Calculated properties

crystal  space group  case  theory  remark  result
monolayer PtSSe on monolayer GaS, Se-Pt-S from the bottom, in AbbA BaC stacking  -  registry given bottom first, anions in caps, strained to a shared lattice constant a  rev-vdW-DF2  not checked against measurements; sensitive to the choice of valence shells  interlayer distance between facing atomic planes 3.163 Å
the gas-phase ligand exchange NbHF4 + SiH4 → NbH2F3 + SiH3F  -  -  transition-state theory with Eckart tunneling on PW6B95-D3(BJ)//ωB97X-D3(BJ)  not checked against measurements  base-10 logarithm of the limiting high-pressure rate constant k_∞ in cm³ molecule⁻¹ s⁻¹ at 100 °C -23.4; base-10 logarithm of the limiting high-pressure rate constant k_∞ in cm³ molecule⁻¹ s⁻¹ at 200 °C -21.2; base-10 logarithm of the limiting high-pressure rate constant k_∞ in cm³ molecule⁻¹ s⁻¹ at 300 °C -19.8; base-10 logarithm of the limiting high-pressure rate constant k_∞ in cm³ molecule⁻¹ s⁻¹ at 400 °C -18.8
monoclinic ZrO₂  P2₁/c  O-site F, at the 4e position with 3 Zr and 1 O nearest neighbours, average bond length 2.21 Å, with elemental reservoirs  HSE06 hybrid DFT  not checked against measurements  energy of formation for net charge 0 with the electron chemical potential at the VBM 1.24 eV
zincblende InP  F4̄3m  In antisite on the P site, charge -1, spin 1/2, about Cs symmetry, nucleus: P with 4 In at 2.54 to 2.61 Å, 4.14 Å from the atom with the most spin, mean of 2 alike  PBEsol on HSE06 geometries  -  Voronoi spin population of the atom 0.047 electrons
the reaction cyclo[C(CH3)CH(O)CHCCH]* + O* → cyclo[C(CH3)CCCHCH(O)]* + OH* on Ir(100)  -  -  optB88-vdW//rev-vdW-DF2  the same calculation in rev-vdW-DF2 missed its lab check  activation energy E_a (reference: reactants adsorbed separately) 1.40 eV
4H-SiC  P6₃mc  Si-site Al adjacent to Si-site Al, kk configuration on Si sites, total magnetic moment 2 μ_B for q = 0 and 1 μ_B for q = -1, metastable configuration for q = -1  r2SCAN meta-GGA  the spin is unsure; a lower electronic state was found  generalized coordinate change ΔQ, charge states 0/-1 0.19 amu^½ Å; maximum atomic displacement between charge states 0 and -1 0.01 Å
the gas-phase dissociation LaCl2(NEt2) → LaCl2 + NEt2  -  -  r2SCAN-D4//ωB97X-D3(BJ)  not checked against measurements  bond dissociation energy at 0 K 3.48 eV
zincblende GaAs  F4̄3m  Ga-site B adjacent to the As vacancy, total magnetization (μB): 0 for q = +1, 1 for q = 0, metastable minimum for q = 0  DD-r2SCAN  such values missed their lab check  vertical emission energy for radiative capture of an electron by the defect in charge state +1 0.26 eV; vertical photoionization energy for electron emission from charge state 0 0.59 eV; vertical photoluminescence energy for hole capture at charge 0 0.75 eV; vertical photoionization energy for hole emission from charge state +1 1.09 eV
amorphous indium tin oxide with In:Sn = 5:1  -  -  r2SCAN meta-GGA  a learned potential made the glass  mean d_In-O (bond length) 2.195 Å; mean d_Sn-O (bond length) 2.079 Å
tetragonal HfSiO₄  I4₁/amd  Hf-site Y adjacent to a H interstitial defect, energetically preferred configuration in each charge state  r2SCAN meta-GGA  the pair may not be bound; not checked against measurements  lowest eigenvalue of the elastic dipole tensor in charge state -2, with the Fermi level at the VBM (positive for lattice expansion) 11.8 eV; middle of the three eigenvalues of the elastic dipole P, charge state q = -2, Fermi level pinned at the VBM, P > 0 for expansion 18.8 eV; largest principal value of the elastic dipole tensor in charge state -2 with the Fermi level at the VBM (positive for lattice expansion) 26.4 eV
polar Pca2₁ HfO₂ containing Pr on 18.8% of cation sites together with compensating O-site vacancies on 4.69% of O sites  -  stress-free, one Hf₂₆Pr₆O₆₁ SQS, monodomain, 1 = long axis, 3 = polarization direction with fluorite as the nonpolar reference  HSE06 hybrid DFT  not checked against measurements; the polar phase is strongly distorted  elastic constant C44 77 GPa; elastic constant C55 67 GPa; elastic constant C66 87 GPa
In-Ga-Zn oxide (amorphous, 2:1:2 metal atomic ratio)  -  O atom (bonded to 1 In, 1 Ga and 1 Zn; to 2 In, 1 Ga and 1 Zn without the defect; 2.79 Å from the defect) at an O vacancy holding one H (charge +1; as H on metal; the missing O was bonded to 2 In and 1 Zn; nearest metals In at 2.1 Å, Zn at 2.5 Å, Zn at 2.6 Å, In at 2.7 Å and Zn at 3.2 Å)  r2SCAN meta-GGA  not checked against measurements; a learned potential made the glass; without the cell's charged background, about 0.2 eV higher per unit of positive charge; with the core hole its sign may differ  initial-state O 1s core-level binding energy shift relative to the O average in the defect-free film 0.17 eV; change in the atom's initial-state O 1s binding energy on introducing the defect -0.16 eV